{"formula": "clean (110) surface of tungsten", "case": "W atom (bonded to 6 C, and to W of the surface) of intact adsorbed W(CO)6, surface concentration Γ = 0.88 nm⁻²", "xc": "PBEsol ΔSCF on r2SCAN+rVV10 geometries", "remark": "its lab check passed, but had no case like this; partly dissociated, with a bond stretched by over 18%; at best metastable, as a reacted form is lower; less sure for a transition metal in a compound", "W 4f7/2 binding energy (referenced to the Fermi level, calibrated to one measured line) [eV]": 31.45, "W 4f7/2 chemical shift referenced to the substrate's own W 4f7/2 line [eV]": 0.06}